DFT-HSE06 gives a Ga vacancy near the interface of Al2O3 on GaN(0001) (4.2 Å into GaN from interface 2, N-face GaN (0001̄) / Al₂O₃, 4-fold N coordination) (remark: one site in one model; a metastable level; the defect moves or rebonds away from this site; includes a wider rearrangement of the stack; not converged with the cell's size; a broken-symmetry spin state; this method missed its lab check) a (+2/+1) charge transition level above the VBM of GaN of 1.19 eV, a trap depth below the GaN conduction band edge, +2/+1 transition of 2.02 eV, a Fermi level above the amorphous Al₂O₃ VBM at which charge states +2 and +1 have equal formation energy of 2.67 eV and a (+2/+1) charge transition level below the CBM of amorphous Al₂O₃ of 2.77 eV.
optB88-vdW//rev-vdW-DF2 gives the reaction Ru(acac)3* → Ru(CH3C(O)CC(CH3)O)(acac)2* + H* on Ru/Si-terminated CsCl-type RuSi(110) (acac: acetylacetonate) (remark: this method puts whole depositions too far uphill) a reaction energy with each species adsorbed separately of -1.29 eV.
DFT-r2SCAN gives an O atom (bonded to 1 In, 1 Ga and 1 Zn; 2.70 Å from the defect) at interstitial H (charge -1; as H on metal; nearest metals Zn at 1.8 Å, In at 1.9 Å, In at 2.8 Å, Ga at 2.8 Å and In at 3.1 Å) in InGaZnO₄ (amorphous, low density, 5.24 g/cm³) (remark: such values missed their lab check; a learned potential made the glass; usually not the lowest form at this charge; the sign means little, as η is near 1) a C_Q(¹⁷O) of 4.50 MHz and an asymmetry η_Q of the quadrupole coupling tensor of 0.93.
PBEsol + Boltzmann transport with a constant mean free path gives IrTe₂ (iridium ditelluride) [#12] (r²SCAN geometry, b < c < a setting) (remark: the same calculation in r2SCAN missed its lab check; so anisotropic that a polycrystal's value can lie far from the mean) a n_H(295 K) from the magnitude of the mean Hall coefficient of 1.66 ×10²² cm⁻³ and a Hall mobility per nm of mean free path at 295 K of 0.676 cm²/Vs.
LAK on r2SCAN geometries gives an O atom (bonded to 1 In and 3 Zn at 1.94 to 2.29 Å) in amorphous indium zinc oxide with an atomic In:Zn ratio of 1:1 (no defects, quench #1) (remark: such values missed their lab check; a learned potential made the glass) a C_Q(¹⁷O) of -2.11 MHz.
rev-vdW-DF2 on r2SCAN+rVV10 geometries gives the reaction Al-O + H2O → Al-OH + H-O of one molecule with one Al-O bond in HfAl₂O₅ with an amorphous structure (reaction at Al in 4-fold O coordination, cleaving a representative 1.75 Å bond to O that is linked to 1 Al and 2 Hf at 96° and 126° to the cleaved bond) (remark: barely checked against measurements; a learned potential made the glass; other bonds change too; probably about 0.2 eV too low, to judge by coupled cluster on molecules; the search is unsure in glasses with a metal; the attacked bond doesn't fully break; includes a lasting rearrangement of the glass) a ΔE‡ (relative to the separated gas molecule and glass) of 1.41 eV.
DFT-HSE06 gives iron in an interstitial position in 4H-silicon carbide (total spin moment of 1 μB in the -1 charge state and 0 μB in the -2 charge state) (remark: such values missed their lab check) a free-to-bound emission linewidth at 0 K (hole capture in charge state -2) of 0.38 eV.
scalar-relativistic r2SCAN predicts that the isolated neutral Mo–Pd diatomic system (different orbitals for different spins, lowest state found) has an expectation value of the total spin-squared operator S² at r = 0.7 Å of 6.10, an expectation value of the total spin-squared operator S² at r = 0.8 Å of 6.06, an expectation value of the total spin-squared operator S² at r = 0.9 Å of 6.06, an expectation value of the total spin-squared operator S² at r = 1 Å of 6.06, an expectation value of the total spin-squared operator S² at r = 1.1 Å of 6.05 and an expectation value of the total spin-squared operator S² at r = 1.2 Å of 2.00.
LAK on r2SCAN geometries gives a Ga atom (bonded to 5 O; 3.87 Å from the defect) at interstitial H (charge -1; as H on metal; nearest metals Zn at 1.5 Å, Ga at 2.1 Å, In at 3.3 Å, Zn at 3.4 Å and Ga at 3.5 Å) in amorphous InGaZnO_x (In/Ga/Zn molar ratio 1/2/1) (remark: such values missed their lab check; a learned potential made the glass; usually not the lowest form at this charge; includes a lasting rearrangement of the glass; the sign means little, as η is near 1) a ⁷¹Ga quadrupolar coupling constant C_Q of 10.7 MHz.
DFT-PBEsol gives the fcc Cu(111) / 1 atomic plane of rock-salt TiN(001) / fcc Cu(111) junction (stacking sequence from the bottom, 5:3:5 surface-cell match, coherency strain at most 2.3%, relative azimuthal rotation of close-packed rows between neighbours 14° then 14°, untwinned leads of identical orientation) (remark: the same calculation in r2SCAN missed its lab check; an idealized interface) a work of adhesion between the TiN and the upper Cu of 1.84 J/m2.
DFT-HSE06 predicts that wurtzite Al0.83Sc0.17N with O on 6.25% of the anion sites and compensating vacancies on 2.08% of the cation sites (stress-free, one quasi-random Al39Sc8N45O3 cell, single domain) (remark: not checked against measurements) has a piezoelectric tensor component e33 of 2.26 C/m², a piezoelectric tensor component e31 of -0.66 C/m², a piezoelectric tensor component e15 of -0.27 C/m² and an effective e31 of a clamped film of -1.71 C/m².
PBE0-D3(BJ) gives the gas-phase reaction MoF5(hmds) → MoF5 + hmds (hmds: bis(trimethylsilyl)amido) a d_reactant(Mo-N), leaving ligand of 1.880 Å, a total Wiberg-Mayer bond order to the dissociating ligand of 1.24, a k_rel (relaxed force constant) of the bond undergoing dissociation of 363 N/m, a QTAIM charge of the leaving ligand in the reactant of -0.08 e and an unrelaxed electronic dissociation energy of 397 kJ/mol.